Formula	System	Functional	Average interatomic distance in the bonds that stretch [angstrom]	Interatomic force constant along the bond axis, from the Cartesian Hessian [eV/Å²]
hydroxylated (101) face of α-cristobalite SiO2 with 4.9 OH nm⁻² present as single silanols	band of the antisymmetric C-H stretch of CH3 bonded to O (6 modes per cell) at the reacting site before the step O-Hf(OMe)3* → O-HfH(OMe)2* + H2C=O (earlier: Hf(OMe)4 monomer binds at O-H and loses OMe as MeOH), 1.6 nm² cell	r²SCAN+rVV10	1.095	29.2